DFT results

Formula  Case  Functional  Remark  Result
reaction Ir(EtCp)(chd)* + O* → Ir(cyclo[CH2CHCHCHCHCH])(EtCp)* + OH* on Ir(211)  chd: 1,3-cyclohexadiene  harmonic transition-state theory on RPBE//rev-vdW-DF2  a much lower path may exist  log10 of the forward rate constant in s⁻¹ (200 °C, per site at unit coverages) -10.1; log10 of the forward rate constant in s⁻¹ (300 °C, per site at unit coverages) -6.2; log10 of the forward rate constant in s⁻¹ (400 °C, per site at unit coverages) -3.4; log10 of the backward rate constant in s⁻¹ (300 °C, per site at unit coverages) -14.3
the reaction cyclo[CCCCCH(O)CH]* → CCHCH(O)CCC* on Mo(110)  -  harmonic transition-state theory on optB88-vdW//rev-vdW-DF2  the same calculation in rev-vdW-DF2 missed its lab check on barriers  log10 of the forward rate constant in s⁻¹ (200 °C) 9.0; log10 of the forward rate constant in s⁻¹ (300 °C) 9.8; log10 of the forward rate constant in s⁻¹ (400 °C) 10.3; log10 of the backward rate constant in s⁻¹ (300 °C) 1.8
*SiHI<sub>2</sub> → *SiI<sub>2</sub> + *H on the Ni/Si-terminated NiSi(111) facet  -  harmonic transition-state theory on rev-vdW-DF2  this method missed its lab check on barriers; the surface itself rearranges; no saddle, as the path falls straight to the products  log10 of the forward rate constant in s⁻¹ (200 °C) 10.7; log10 of the forward rate constant in s⁻¹ (300 °C) 11.2; log10 of the forward rate constant in s⁻¹ (400 °C) 11.4
loss of one I atom from adsorbed SiCl<sub>2</sub>I to the surface, forming SiCl<sub>2</sub>* and I*, on Si-terminated NbSi<sub>2</sub>(10-12)  -  harmonic transition-state theory on rev-vdW-DF2  this method missed its lab check on barriers  log10 of the forward rate constant in s⁻¹ (200 °C) 11.8; log10 of the forward rate constant in s⁻¹ (300 °C) 11.9; log10 of the forward rate constant in s⁻¹ (400 °C) 12.0; log10 of the backward rate constant in s⁻¹ (300 °C, per site at unit coverages) 8.1
*HCHO → *CH<sub>2</sub> + *O on the Al/Ir-terminated IrAl(110) facet  -  harmonic transition-state theory on optB88-vdW//rev-vdW-DF2  the same calculation in rev-vdW-DF2 missed its lab check on barriers  log10 of the forward rate constant in s⁻¹ (200 °C) 9.4; log10 of the forward rate constant in s⁻¹ (300 °C) 10.1; log10 of the forward rate constant in s⁻¹ (400 °C) 10.6; log10 of the backward rate constant in s⁻¹ (300 °C, per site at unit coverages) 5.8; log10 of the reaction probability per collision from the gas (300 °C) 0.0
H abstraction from adsorbed cyclo[CH<sub>2</sub>CH<sub>2</sub>CH<sub>2</sub>CH<sub>2</sub>CH<sub>2</sub>] giving adsorbed cyclo[CH<sub>2</sub>CH<sub>2</sub>CH<sub>2</sub>CH<sub>2</sub>CH] and adsorbed H on Ni-terminated δ-Ni<sub>2</sub>Si(100) (b < a < c setting)  -  harmonic transition-state theory on r2SCAN+rVV10//rev-vdW-DF2  the same calculation in rev-vdW-DF2 missed its lab check on barriers  log10 of the forward rate constant in s⁻¹ (200 °C) 4.7; log10 of the forward rate constant in s⁻¹ (300 °C) 6.0; log10 of the forward rate constant in s⁻¹ (400 °C) 6.9; log10 of the backward rate constant in s⁻¹ (300 °C, per site at unit coverages) 7.1; log10 of the reaction probability per collision from the gas (300 °C) -3.2
CH<sub>3</sub>C(CH<sub>2</sub>)OH* → CH<sub>2</sub>C(CH<sub>2</sub>)OH* + H* on Cu(111)  -  harmonic transition-state theory on r2SCAN+rVV10//rev-vdW-DF2  the same calculation in rev-vdW-DF2 missed its lab check on barriers  log10 of the forward rate constant in s⁻¹ (200 °C) 2.5; log10 of the forward rate constant in s⁻¹ (300 °C) 4.2; log10 of the forward rate constant in s⁻¹ (400 °C) 5.4; log10 of the backward rate constant in s⁻¹ (300 °C, per site at unit coverages) 6.0; log10 of the reaction probability per collision from the gas (300 °C) -5.2
dissociation of adsorbed HCOOH into adsorbed HCOO and H on CH<sub>3</sub>C-precovered Rh(111) (4.0 CH<sub>3</sub>C per nm²)  1.01 nm² cell  harmonic transition-state theory on r2SCAN+rVV10//rev-vdW-DF2  the same calculation in rev-vdW-DF2 missed its lab check on clean surfaces' barriers; the slab's lower magnetic state isn't used  log10 of the forward rate constant in s⁻¹ (200 °C) 12.0; log10 of the forward rate constant in s⁻¹ (300 °C) 12.2; log10 of the forward rate constant in s⁻¹ (400 °C) 12.3; log10 of the backward rate constant in s⁻¹ (300 °C, per site at unit coverages) 5.0
Al(CH<sub>3</sub>CH(CH<sub>3</sub>)O)Cl_ads → Al(CH<sub>3</sub>CH(CH<sub>3</sub>)O)_ads + Cl_ads on Al<sub>3</sub>Ti(110) (Al termination)  -  harmonic transition-state theory on r2SCAN+rVV10//rev-vdW-DF2  the same calculation in rev-vdW-DF2 missed its lab check on barriers  log10 of the forward rate constant in s⁻¹ (200 °C) 2.1; log10 of the forward rate constant in s⁻¹ (300 °C) 3.9; log10 of the forward rate constant in s⁻¹ (400 °C) 5.2; log10 of the backward rate constant in s⁻¹ (300 °C, per site at unit coverages) 11.3
*SiH<sub>2</sub>F<sub>2</sub> → *SiH<sub>2</sub>F + *F on the Co/Si-terminated CoSi(100) facet  -  harmonic transition-state theory on r2SCAN+rVV10//rev-vdW-DF2  the same calculation in rev-vdW-DF2 missed its lab check on barriers; it probably has a faster way to split; the slab's lower magnetic state isn't used  log10 of the forward rate constant in s⁻¹ (200 °C) 7.7; log10 of the forward rate constant in s⁻¹ (300 °C) 8.5; log10 of the forward rate constant in s⁻¹ (400 °C) 9.0; log10 of the backward rate constant in s⁻¹ (300 °C, per site at unit coverages) 9.0; log10 of the reaction probability per collision from the gas (300 °C) 0.0
loss of one Cl atom from adsorbed SiCl<sub>3</sub>OCH<sub>3</sub> to the surface, forming SiCl<sub>2</sub>OCH<sub>3</sub>* and Cl*, on Si-terminated TaSi<sub>2</sub>(10-12)  -  harmonic transition-state theory on optB88-vdW//rev-vdW-DF2  the same calculation in rev-vdW-DF2 missed its lab check on barriers  log10 of the forward rate constant in s⁻¹ (200 °C) 6.0; log10 of the forward rate constant in s⁻¹ (300 °C) 7.1; log10 of the forward rate constant in s⁻¹ (400 °C) 7.9; log10 of the backward rate constant in s⁻¹ (300 °C, per site at unit coverages) -2.6; log10 of the reaction probability per collision from the gas (300 °C) -4.7
the reaction SiClOH* → SiOH* + Cl* on Si-terminated hexagonal MoSi2(10-11)  -  harmonic transition-state theory on r2SCAN+rVV10//rev-vdW-DF2  the same calculation in rev-vdW-DF2 missed its lab check on barriers  log10 of the forward rate constant in s⁻¹ (200 °C) 8.6; log10 of the forward rate constant in s⁻¹ (300 °C) 9.5; log10 of the forward rate constant in s⁻¹ (400 °C) 10.2; log10 of the backward rate constant in s⁻¹ (300 °C, per site at unit coverages) 5.5